| formula | space group | theory | average DOS within approximately ±0.2 eV of the Fermi level [states/eV per atom] |
|---|---|---|---|
| tetragonal CrNi₄ | I4/m | PBEsol | 1.258 |